When the (113) surface of TiMnH (space group P4/mmm) is calculated with DFT (r2SCAN), the electron work function is 3.51 eV. When the (001) surface of Na2Mg3Pb2 (space group P-42c) is calculated with DFT (r2SCAN), the electron work function is 2.91 eV. When the (001) surface of CoPd2Au2 (space group I4/mmm) is calculated with DFT (r2SCAN), the electron work function is 5.11 eV. We ran DFT (r2SCAN) on the (011) surface of PtIn3 (space group Immm) and found that its electron work function is 3.91 eV. When the (10-11) surface of Zr2SbP (space group P63/mmc) is calculated with DFT (r2SCAN), the electron work function is 4.42 eV. When the (105) surface of Hf2TiN (space group Immm) is calculated with DFT (r2SCAN), the electron work function is 3.33 eV. We ran DFT (r2SCAN) on the (11-20) surface of Mn2Co4Si (space group R-3m) and found that its electron work function is 4.51 eV. When the (110) surface of ZrFe2Co6Al3 (space group Immm) is calculated with DFT (r2SCAN), the electron work function is 3.91 eV. We ran DFT (r2SCAN) on the (10-11) surface of CoB (space group R-3m) (no spin) and found that its electron work function is 5.07 eV. When the (102) surface of Ni3Pd2Cu (space group P4/mmm) is calculated with DFT (r2SCAN), the electron work function is 4.64 eV. When the (100) surface of Fe3Co2Al8 (space group I-43m) is calculated with DFT (r2SCAN), the electron work function is 4.20 eV. We ran DFT (r2SCAN) on the (103) surface of C11b MoSi2 and found that its electron work function is 4.59 eV. Measurements on MoSi2 (I4/mmm) find a work function of 4.73 eV.